First-principles data

## TaZrS4 in P2/m, monoclinic, neutral tantalum antisite on the zirconium site, 24-atom cell
LDA results
density of states within about 0.4 eV of the Fermi level: 0.412 states/eV per atom

## A15 Mo3Al
MS2 results
density of states within about 0.4 eV of the Fermi level: 0.441 states/eV per atom

## TiNbO4 in Cmmm, orthorhombic, neutral niobium vacancy, 24-atom cell
LAK results
remark: doubtful
density of states within about 0.4 eV of the Fermi level: 0.215 states/eV per atom

## KIn2Ga2 in I4/mmm, neutral Ga-on-In antisite, 25-atom cell
r2SCAN results
density of states within about 0.4 eV of the Fermi level: 0.296 states/eV per atom

## CaBi2Pb in P4/mmm, tetragonal
r2SCAN results
density of states within about 0.4 eV of the Fermi level: 0.505 states/eV per atom

## PtPd5Si3 in Amm2, orthorhombic
rev-vdW-DF2 results
density of states within about 0.4 eV of the Fermi level: 0.223 states/eV per atom

## fcc Pd
LDA results
remark: doubtful
density of states within about 0.4 eV of the Fermi level: 1.576 states/eV per atom

## α-Zr in P63/mmc
PBEsol results
density of states within about 0.4 eV of the Fermi level: 1.100 states/eV per atom

## PtCoO2 delafossite, neutral cobalt vacancy, 28-atom cell
PBE results
density of states within about 0.4 eV of the Fermi level: 0.467 states/eV per atom

## TaWMo2Se8 in P3m1, trigonal, neutral lithium interstitial, 36-atom cell
PBE+D3(BJ) results
density of states within about 0.4 eV of the Fermi level: 0.321 states/eV per atom

## WMoN2 in Pmm2, neutral W vacancy, 32-atom cell
r2SCAN results
density of states within about 0.4 eV of the Fermi level: 0.447 states/eV per atom

## TiZrCN in R3m, rhombohedral
PBEsol results
density of states within about 0.4 eV of the Fermi level: 0.293 states/eV per atom

## NbMoS4 in Pmma, Bi substituting for Nb, 1 in 4
LDA results
density of states within about 0.4 eV of the Fermi level: 0.407 states/eV per atom

## PtCu2 in Immm
PBEsol results
density of states within about 0.4 eV of the Fermi level: 0.491 states/eV per atom

## Li2Ga2TaVS8 in C2/m, monoclinic
PBE results
density of states within about 0.4 eV of the Fermi level: 0.279 states/eV per atom
spin polarisation near the Fermi level: 68.48 %
largest spin moment on one atom: 1.562 μB

## Sb2AsS2 in C2/m, monoclinic, neutral sulfur antisite on the arsenic site, 30-atom cell
vdW-DF-C09 results
density of states within about 0.4 eV of the Fermi level: 0.118 states/eV per atom

## hcp Ir in P63/mmc, neutral Ir vacancy, 36-atom cell
MS2 results
density of states within about 0.4 eV of the Fermi level: 1.129 states/eV per atom

## MnW3Co2Ni2 in Fmm2
PW91 results
density of states within about 0.4 eV of the Fermi level: 0.938 states/eV per atom

## MgCu4Sn in F-43m
revTPSS results
density of states within about 0.4 eV of the Fermi level: 0.198 states/eV per atom

## MoReS2Te2 in Imm2, orthorhombic, iodine on the sulfur site (next to 2 Mo and 1 Re), 1 in 8
revTPSS results
density of states within about 0.4 eV of the Fermi level: 0.388 states/eV per atom

## Si3CSn2 in P3m1, Co substituting for Si (next to 1 Si and 3 Sn), 1 in 12
LAK results
density of states within about 0.4 eV of the Fermi level: 0.231 states/eV per atom

## Sc2TaNbRu4Si4 in Pm, monoclinic
r²SCAN+rVV10 results
density of states within about 0.4 eV of the Fermi level: 0.463 states/eV per atom

## Ta3VW2N6 in Pmm2, orthorhombic
vdW-DF-cx results
density of states within about 0.4 eV of the Fermi level: 0.349 states/eV per atom

## TiMoSi in Ima2, orthorhombic
r²SCAN+rVV10 results
density of states within about 0.4 eV of the Fermi level: 0.692 states/eV per atom

## TiTaSi2 in Immm, orthorhombic, hafnium on the titanium site, 1 in 8
PBEsol results
density of states within about 0.4 eV of the Fermi level: 0.494 states/eV per atom

## ZrTiSi2 in Pmn21
PBEsol results
density of states within about 0.4 eV of the Fermi level: 0.369 states/eV per atom

## Ta2NbCN2 in P1, triclinic, antimony on the niobium site, 1 in 6
PBE results
density of states within about 0.4 eV of the Fermi level: 0.276 states/eV per atom

## HfWN2 in P-6m2, hexagonal, zirconium on the hafnium site, 25% Zr
PBE results
density of states within about 0.4 eV of the Fermi level: 0.177 states/eV per atom

## Zr5AuSn3 in P63/mcm, hexagonal
r²SCAN+rVV10+SOC results
density of states within about 0.4 eV of the Fermi level: 0.696 states/eV per atom

## Ag3Pb3AuSb in Pmm2, orthorhombic
r2SCAN results
density of states within about 0.4 eV of the Fermi level: 0.364 states/eV per atom

## B4N3As in P3m1, trigonal, carbon on the nitrogen site (site 2 of 3), 8.33% C
r2SCAN results
density of states within about 0.4 eV of the Fermi level: 0.032 states/eV per atom

## Ge3C in P63mc, hexagonal, neutral copper interstitial, 32-atom cell
r2SCAN results
density of states within about 0.4 eV of the Fermi level: 0.180 states/eV per atom